DFT results

ordered Mg0.5Zn0.5Se in P-4m2, No. 115, As incorporated on the Se sublattice, ordered phase of the alloy; HSE06 hybrid DFT (remark: a charge may not be stable; the host's gap may be too narrow; not checked against measurements); transition level above valence band (+4/+3) 0.08 eV; transition level below conduction band (+4/+3) 2.86 eV; transition level above valence band (+3/+1) 0.26 eV; transition level below conduction band (+3/+1) 2.69 eV
Nb3Al in Pm-3n, free-standing 1.5 nm thick (100) film, 11 atomic layers, both faces Al/Nb-terminated, 300 K, current along the more conductive in-plane <100> axis; r2SCAN meta-GGA (remark: not checked against measurements; magnetic here, unlike the bulk, perhaps spuriously; functionals differ widely on its moments); ballistic conductance per width (Fermi level shifted by -0.2 eV) 8.03 G₀/nm; ballistic conductance per width (Fermi level shifted by -0.1 eV) 7.13 G₀/nm; ballistic conductance per width (Fermi level shifted by +0.1 eV) 6.50 G₀/nm; ballistic conductance per width (Fermi level shifted by +0.2 eV) 6.50 G₀/nm